Calculations on tetragonal Ca2TiSiO6 (P4/mmm, no. 123) (uniaxial [110] strain of +1%) with LAK (remark: doubtful) yield an effective mass of electrons of 0.64 mₑ.

With DFT-LDA, we obtain for A15 Mo3Ga (under biaxial strain of +2% in the (001) plane, other dimensions fixed) a mean density of states in a window of roughly ±0.2 eV centred on E_F of 0.500 states/eV per atom.

Calculations on trigonal ordered AsTeCl0.5I0.5 (P3m1, no. 156) with GLLB-SC yield an effective mass of electrons of 0.24 mₑ.

Calculations on PtPdNi2Si4 (Pm) with DFT-LDA yield a mean density of states in a window of roughly ±0.2 eV centred on E_F of 0.314 states/eV per atom.

With GGA-PBEsol, we obtain for chalcopyrite MgSiN2 a V/N of 10.6 A^3/atom.

Calculations on tetragonal FeS (P4/nmm, no. 129) with PBE+D3(BJ) yield a ρ_0λ within the basal plane of 12.94 10⁻¹⁶ Ω m² and a ρλ product along [001] of 139.8 10⁻¹⁶ Ω m².

Calculations on tetragonal InH2F (P4/mmm, no. 123) with PW91 yield an elastic stiffness coefficient c33 of 222.3 GPa, an elastic stiffness coefficient c44 of 9.98 GPa, a Voigt-Reuss-Hill Poisson ratio ν_VRH of 0.290, a v_L (polycrystal) of 4.984 km s⁻¹, a shear sound speed (polycrystalline) of 2.709 km s⁻¹ and a Debye temperature from elastic wave velocities of 358.5 K.

Calculations on CSi3 (P3m1) (-0.5% uniaxial strain along [0001]) with GFN1-xTB (tight binding) yield a lowest optical phonon frequency at Γ (imaginary shown as negative) of 124.4 cm^-1.